DFT results

With r2SCAN, we obtain for Fe on Ga's site at the I1 stacking fault on (0001) in GaN in P63mc (charge 0) a m_Fe at the fault-plane nearest site of 3.91 Bohr magnetons and a magnetic moment of Fe far from the fault of 3.91 Bohr magnetons.